DFT results

tetragonal SnGe₃ (space group I-42d) by MACE-MPA-0 (machine-learned potential) => heat of formation 0.18 eV/atom
tetragonal TeO₂(001) surface (space group P4₃2₁2), 7.4 Å thick by HSE06@PBE => calculated Eg 4.49 eV; vs experiment: bulk TeO2 (α, P41212): optical gap 3.75 eV
monoclinic Hf₂TaNbC₄ (space group C2/m), substitutional yttrium on the hafnium site (YHf) (site 3 of 3), doped with 25% yttrium by DFT-PBE => density of states within about 0.4 eV of the Fermi energy 0.280 states/eV per atom
ZrPtS2Se2 (space group Pm), sheet, 1 layer by DFT (LDA) => calculated Eg 0.53 eV
hcp Cu (space group P63/mmc), (0001) surface, 10.3 Å film by DFT-PBEsol => density of states within about 0.2 eV of the Fermi energy 0.353 states/eV per atom
cubic AgCo₃(111) surface (space group Pm-3m), 6.4 Å thick by DFT-PBE => surface energy γ 1.39 J/m²
orthorhombic Hf₂Zr₂Ni₇Ge₆ (space group Fmmm) by DFT-r2SCAN (remark: doubtful: it includes the strain energy of another functional's geometry) => excess enthalpy over a mechanical mixture of Im-3m Hf₄Ni₇Ge₆ and Im-3m Zr₄Ni₇Ge₆ -1.438 meV atom⁻¹
PdSi (space group P213), (001) surface, 7.3 Å film by DFT-PBE => calculated Eg 0.00 eV; vs experiment: bulk PdSi (B31, Pnma): band gap 0 eV (a metal, no gap)